1. a-Ta2O5 slab with 4.7 surface OH per nm², bis(dimethylamino)dimethylsilane adsorbed, simulation cell cross-section 1.27 nm²: r2SCAN+rVV10 (remark: one patch of a glass that a learned potential made; the slab has a lower form) supercell dipole moment change due to adsorption, positive when the positive end points to the vacuum 0.45 e Å, ΔZPE for adsorption 0.07 eV, molar entropy of adsorption (harmonic) at 250 °C and 1 bar -234 J/(mol K)
2. amorphous Si3N4 with 4.3 NH2 and 4.3 NH per 100 Å² of surface, Co(CO)3(NO) adsorbed, simulation cell cross-section 1.16 nm²: r2SCAN+rVV10 (remark: one patch of a glass that a learned potential made; the reference surface relaxed to a lower form; the slab has a lower form) supercell dipole moment change due to adsorption, positive when the positive end points to the vacuum -0.14 e Å, ΔZPE for adsorption 0.02 eV, molar entropy of adsorption (harmonic) at 250 °C and 1 bar -169 J/(mol K)
3. methyl-terminated amorphous SiO2 with residual OH (2.8 Si-CH3 and 1.4 OH per nm²), a model of SiOCH, CF3COOH adsorbed, simulation cell cross-section 1.45 nm²: r2SCAN+rVV10 (remark: one patch of a glass that a learned potential made; the slab may have a lower form) supercell dipole moment change due to adsorption, positive when the positive end points to the vacuum -0.15 e Å, ΔZPE for adsorption 0.04 eV, molar entropy of adsorption (harmonic) at 250 °C and 1 bar -180 J/(mol K)
4. bare W(110), bis(cyclopentadienyl)cobalt adsorbed, 1.13 nm² cell: r2SCAN+rVV10 (remark: the adsorbed molecule has a nearly broken bond) supercell dipole moment change due to adsorption, positive when the positive end points to the vacuum 0.84 e Å, ΔWF upon adsorption -1.36 eV, ΔZPE for adsorption -0.03 eV, molar entropy of adsorption (harmonic) at 250 °C and 1 bar -219 J/(mol K)
5. bare Cu(111), triethylaluminium adsorbed, 0.88 nm² cell: r2SCAN+rVV10 (remark: crowded by its periodic images) supercell dipole moment change due to adsorption, positive when the positive end points to the vacuum 0.31 e Å, ΔWF upon adsorption -0.63 eV, ΔZPE for adsorption -0.03 eV, molar entropy of adsorption (harmonic) at 250 °C and 1 bar -196 J/(mol K)
6. bare TiN(100), (cyclopentadienyl)indium adsorbed, 1.16 nm² cell: r2SCAN+rVV10 (remark: its electronic state is in doubt) supercell dipole moment change due to adsorption, positive when the positive end points to the vacuum 0.37 e Å, ΔWF upon adsorption -0.59 eV, ΔZPE for adsorption 0.01 eV, molar entropy of adsorption (harmonic) at 250 °C and 1 bar -153 J/(mol K)
7. clean Ru(0001), H2O adsorbed on a full inhibitor layer of methoxytrimethylsilane (bound by SiMe3(OMe) → SiC4H11O* + ½ H2; 2.5 per nm²), simulation cell cross-section 1.57 nm²: r2SCAN+rVV10 (remark: includes a rearrangement of the surface; some of the layer's molecules broke further as it was packed) supercell dipole moment change due to adsorption, positive when the positive end points to the vacuum 0.03 e Å, ΔWF upon adsorption -0.05 eV, ΔZPE for adsorption 0.14 eV, molar entropy of adsorption (harmonic) at 250 °C and 1 bar -165 J/(mol K)
8. a-Al2O3 slab with 7.2 surface OH per nm², CF3COOH adsorbed, simulation cell cross-section 1.11 nm²: r2SCAN+rVV10 (remark: one patch of a glass that a learned potential made; the slab has a lower form) supercell dipole moment change due to adsorption, positive when the positive end points to the vacuum 0.06 e Å, ΔZPE for adsorption -0.01 eV, molar entropy of adsorption (harmonic) at 250 °C and 1 bar -195 J/(mol K)
9. a-HfO2 slab with 6.7 surface OH per nm², H2O adsorbed on a full inhibitor layer of CF3COOH (bound by CF3COOH + OH* → C2O2F3* + H2O; 4.2 per nm²), simulation cell cross-section 1.19 nm²: r2SCAN+rVV10 (remark: one patch of a glass that a learned potential made) supercell dipole moment change due to adsorption, positive when the positive end points to the vacuum -0.07 e Å, ΔZPE for adsorption 0.11 eV
10. Cu2O(100) slab with 5.6 bridge-bonded OH per nm² (native Cu oxide model), H2O adsorbed on a full inhibitor layer of aniline (bound by aniline + OH* → C6H6N* + H2O; 4.2 per nm²), simulation cell cross-section 1.43 nm²: r2SCAN+rVV10 supercell dipole moment change due to adsorption, positive when the positive end points to the vacuum 0.11 e Å, ΔZPE for adsorption 0.09 eV, molar entropy of adsorption (harmonic) at 250 °C and 1 bar -141 J/(mol K)
11. bare Mo(110), trichloro(propyl)silane adsorbed, 1.12 nm² cell: r2SCAN+rVV10 supercell dipole moment change due to adsorption, positive when the positive end points to the vacuum 0.53 e Å, ΔWF upon adsorption -0.87 eV, ΔZPE for adsorption -0.02 eV, molar entropy of adsorption (harmonic) at 250 °C and 1 bar -183 J/(mol K)
12. clean Pt(111), bis(cyclopentadienyl)dimethylhafnium adsorbed, simulation cell cross-section 1.07 nm²: r2SCAN+rVV10 (remark: a lower, reacted state exists; its electronic state is in doubt) supercell dipole moment change due to adsorption, positive when the positive end points to the vacuum 1.29 e Å, ΔWF upon adsorption -2.20 eV, ΔZPE for adsorption 0.10 eV, molar entropy of adsorption (harmonic) at 250 °C and 1 bar -227 J/(mol K)